Computed values

With optB88-vdW//r²SCAN+rVV10, we obtain for the reaction [C4H9O3P]H* + MoCl5 → [C4H9O3P]MoCl4* + HCl at a full inhibitor layer of butylphosphonic acid (bound by BuPO3H2 + H* → PC4H10O3* + H2; 5.1 per nm²) on silicon (100) surface, 2×1 dimer reconstruction, with one hydrogen atom on each dimer atom (slab cell with a surface area of 1.18 nm²) (remark: not checked against measurements; from a constrained structure, not a true saddle; its electronic state is in doubt; the true top may be higher) a transition-state energy relative to the separated reactants of 1.86 eV and a ΔE‡ (from the adsorbed state) of 2.67 eV.
With DFT-HSE06, we obtain for N on Te's site beside a vacancy of Te in the same plane in free-standing monolayer 2H-MoTe2 a stable charge state, max. of 0.00 e and a lower end of the range of stable charges of -1 e.
With RPBE ΔSCF on r²SCAN+rVV10 geometries, we obtain for an O atom (in C3H2CoNO4; bonded to C; one of 3 alike) of reacted Co(CO)3(NO) (turned into C3HCoNO4 (with H from the slab, on H and Ru)) on Ru(0001) surface with a monolayer of hydrogen adsorbed at fcc hollow sites (surface coverage 0.99 nm⁻²) (remark: its lab check passed, but had no case like this; other products may be lower; a charge-transfer final state, so the main line may lie higher) an O 1s core-level binding energy relative to EF (calibrated against one experimental peak) of 533.04 eV.
With DFT (LDA), we obtain for a B1-SrO/B1-BaO (001) superlattice (2 and 1 cation planes in turn, stress-free, space group I4/mmm, pseudocubic axes a ≤ b, single domain at 0 K and fixed strain) (remark: not checked against measurements) an average total (electronic + ionic) dielectric constant of 46.0, an out-of-plane static relative permittivity of 76.1, a static relative permittivity along the a axis of 30.9, a static κ along the b axis of 30.9 and a static dielectric tensor component εcc of 76.1.
Calculations on interstitial hydrogen close to the interface between Al2O3 and Al0.25Ga0.75N(0001) (2.4 Å from interface 1 into the amorphous Al2O3 layer, Ga-polar Al0.25Ga0.75N(0001) in contact with a-Al2O3, +1 charge state bonded to 1 O, -1 charge state bonded to 3 Al) with HISS (remark: one site in one model; its depth differs with its charge; the same calculation in HSE06 missed its lab check) yield an Et − Ev (+1/-1), Al0.25Ga0.75N of 3.48 eV.
With HSE06 ΔSCF, we obtain for a Zn atom (bonded to 4 O at 1.92 to 2.00 Å; 2.4 Å from the defect's centre; 0.4 Å into the amorphous InGaZnO4 from the interface) at an O vacancy with added 2 H (charge +2; 1.0 Å into the amorphous SiO2 from the interface) in a stack of amorphous SiO2 on an amorphous InGaZnO4 substrate (remark: atoms' shifts narrowly missed their lab check; one small model of the interface; includes a wider rearrangement of the stack) an EB − ⟨EB⟩ for Zn 2p (average taken inside the amorphous InGaZnO4 without the defect) of 0.62 eV.
With DFT-PBEsol, we obtain for interstitial O in a stack with an a-HfO2 dielectric, TaN(001) top and bottom electrodes and 4.8 extra O per nm² (2.2 Å from the outermost atomic plane of the electrode at interface 1, 8.0×10¹³ cm⁻²) (remark: one site in one model; only its sign was checked against measurements) a ΔΦe, positive for increasing effective work function of 0.12 eV.
With RPBE-D3//r²SCAN+rVV10, we obtain for Zr(NEtMe)4 adsorbed on amorphous Si3N4 with 4.3 NH2 and 4.3 NH per nm² (coverage 0.43 per nm², intact) (remark: not checked against measurements; one small patch, and a learned potential made the glass; the surface is metastable, as it has a lower form; a bond of the surface opens) a binding energy to the surface (negative if bound) of -1.77 eV.
Calculations on an O atom (bonded to 1 In, 1 Ga and 1 Zn at 1.83 to 2.14 Å) in low-density a-InGaZnO4 (ρ = 4.75 g/cm³) (pristine, quenched model 4) with LAK on r²SCAN geometries (remark: such values missed their lab check; a learned potential made the glass) yield a ¹⁷O quadrupolar coupling constant C_Q of 4.68 MHz.
With DFT-r2SCAN, we obtain for cubic BaHg (space group Pm-3m, No. 221) a cell parameter a of 4.163 angstrom. Experiment gives it a = 4.131 Å (B2).
With RPBE, we obtain for the symmetric Σ57 (871) tilt boundary about [-111] in bcc-W (remark: not checked against measurements) a W_sep of 4.60 J/m2.
With ωB97M-V//ωB97X-D3(BJ), we obtain for gaseous ScMe (name: methylscandium) (remark: spin-contaminated) an electronic energy difference (triplet minus singlet) of 0.29 eV.
With DFT-HSE06, we obtain for an O atom (bonded to 3 Al at 1.75 to 1.97 Å; 2.4 Å from the defect's centre; 2.4 Å into the amorphous Al2O3 from the interface) at interstitial H (charge -1; 2.3 Å into the amorphous Al2O3 from the interface) in a stack of Hf0.5Zr0.5O2 (orthorhombic, (100) orientation) on Al2O3 (amorphous) (remark: one small model of the interface; the alloy is an ordered stand-in; includes a wider rearrangement of the stack; atoms move off their sites) a ground-state intrinsic atomic orbital charge q_IAO of O of -0.91 e.
With transition-state theory on optB88-vdW//r²SCAN+rVV10, we obtain for the reaction O-[C4H12NSi]* + HfCp2Me2 → O-Hf(C5H5)2Me* + [C4H12NSi]Me (HfCp2Me2 = bis(cyclopentadienyl)dimethylhafnium) at a full inhibitor layer of bis(dimethylamino)dimethylsilane (bound by SiMe2(NMe2)2 + H* → SiC4H12N* + C2H7N; 1.7 per nm²), less one molecule per cell, on amorphous HfO2 with 6.7 OH per nm² (1.19 nm² cell, gas at 10 Pa) (remark: not checked against measurements; an unconfirmed saddle; one patch of a glass that a learned potential made; other bonds change too; with estimated vibrations) a base-10 logarithm of the per-site net rate in s⁻¹ at 150 °C, assuming no competing reactions of -22.2, a base-10 logarithm of the per-site net rate in s⁻¹ at 250 °C, assuming no competing reactions of -17.6 and a base-10 logarithm of the per-site net rate in s⁻¹ at 350 °C, assuming no competing reactions of -15.2.
Calculations on the gas-phase dissociation C6F12O⁻ → i-C3F7 + CF3CF2CO⁻ (parent molecule: perfluoro(2-methyl-3-pentanone)) with ωB97M-V//ωB97X-D3(BJ) (remark: not checked against measurements) yield a dissociation energy at 0 K of 3.17 eV.
Calculations on the pre-reaction complex of the gas-phase ligand exchange MoO2F2 + AlCl3 → MoO2ClF + AlCl2F (multiplicity = 1) with ωB97X-D3(BJ) yield a Mo-F bond length (bond that breaks during the reaction) of 1.84 angstrom, a Mayer bond order of the Mo–F bond broken in the reaction of 0.89, an Al-Cl bond length (bond that breaks during the reaction) of 2.24 angstrom, a Mayer bond order of the Al–Cl bond broken in the reaction of 0.68, a r(Mo–Cl) for the bond made in the reaction of 2.56 angstrom and a bond order (Mayer) of the Mo–Cl bond formed on going from reactants to products of 0.62.
With RPBE//rev-vdW-DF2, we obtain for the reaction AlH(iPr-amd)* → Al(iPr-amd)* + H* on Al/Ni-terminated NiAl(110) (iPr-amd: N,N'-diisopropylacetamidinate) (remark: this method puts whole depositions too far uphill) a surface reaction energy ΔE, each adsorbate in its own cell of -0.09 eV.
Calculations on the band of the Al-O stretch of OH bonded to two Al (mixed with the bend of OH bonded to two Al; 2 modes per cell) at the reacting site after the step O-H* + O-MoF5* → (O)2MoF4* + HF (earlier: MoF6 binds at O-H and loses F as HF) on hydroxylated α-Al2O3(0001) (15.3 bridging OH/nm²) (A_cell = 1.4 nm²) with r²SCAN+rVV10 (remark: not checked against measurements; the product may have lower forms; less sure, as it couples to atoms that were held) yield an absolute IR intensity A per cell (E-field perpendicular to the surface) of 28 km/mol.
With HSE06 on r²SCAN geometries, we obtain for the (111) ISF in cubic indium antimonide (space group F-43m, No. 216) (normal strain of −3% across the plane (negative = compressive), σ⊥ held at the resulting value and its work included, one per 51 Å in a periodic cell) (remark: not checked against measurements; the cell has little or no gap; a shift away from the gap comes only from the repetition) a calculated bandgap narrowing of -0.011 eV, a ΔE_VBM (E_VBM minus that of the perfect crystal) of -0.004 eV and a conduction band offset relative to the perfect crystal (positive upward) of 0.007 eV.
With LAK on r²SCAN geometries, we obtain for a Ga atom (neighbours O at 1.81, 1.82 and 1.84 Å; nearest metal In at 3.20 Å; 1.93 Å from the defect) with the most spin in its sphere at an O vacancy (charge +1; the missing O was bonded to 2 In and 1 Ga; nearest metals Ga at 1.9 Å, In at 2.0 Å, In at 2.7 Å, In at 3.3 Å and In at 3.5 Å) in a-InGaO (In:Ga = 2:1) (remark: not checked against measurements; a learned potential made the glass; it may ionize in a larger cell; the isotropic part lacks core polarization; this form is never the stable one in HSE06) a ⁶⁹Ga Fermi-contact hyperfine constant of 1183 MHz, a principal ⁶⁹Ga hyperfine coupling constant of smallest magnitude of 1124 MHz, a principal ⁶⁹Ga hyperfine coupling constant of intermediate magnitude of 1125 MHz and a ⁶⁹Ga hyperfine tensor eigenvalue of greatest magnitude of 1300 MHz.
With harmonic transition-state theory on rev-vdW-DF2, we obtain for the reaction Cu(cod)* → Cu* + cod* on Al-terminated θ-CuAl2(001) (cod: 1,5-cyclooctadiene) (remark: this method missed its lab check on barriers; the surface itself rearranges; the saddle has no imaginary mode on a rigid slab) a log₁₀(k_−1/s⁻¹), reverse step, per site with θ = 1 for each reacting adsorbate, T = 300 °C of 7.8.
Calculations on the reaction Si-O + H2O → Si-OH + H-O of one molecule with one Si-O bond in normal-density SiO2 continuous random network generated by bond switching (attack on the Si of an SiO4 unit at one 1.63 Å bond chosen for a low saddle point, leaving O shared by 2 Si with a bridging angle of 130°) with rev-vdW-DF2 on r²SCAN+rVV10 geometries (remark: the same calculation in r2SCAN+rVV10 missed its lab check on reaction energies; the glass is a bond-switching model) yield a ΔEr with respect to the isolated gas molecule and the empty glass host (exothermic if < 0) of -0.31 eV.
With B2GP-PLYP-D3(BJ)//ωB97X-D3(BJ), we obtain for the gas-phase dissociative electron attachment e⁻ + B(OiPr)3 → B(OiPr)2⁻ + OiPr (remark: not checked against measurements) a thermochemical reaction threshold ΔE(0 K) of 5.45 eV.
With r²SCAN+rVV10, we obtain for one Kr atom in non-crystalline SiCN hydrogenated to 21 at.% H (cell formula Si46N32C26H28) (min.-energy site, 1 cell, d(center–nearest atom) = 2.54 Å in pristine glass, min. contact d(Kr···H) = 2.60 Å) (remark: not checked against measurements; the glass is a bond-switching model) an E_sol (vs. free gas, < 0 if bound) of -0.34 eV and a ZPE correction to the solution energy of 0.01 eV.